DFT results

When the (010) surface of In2TiF6 in C2/m (7.5 Å film) is calculated with DFT (r2SCAN), the calculated minimum direct band gap is 2.242 eV.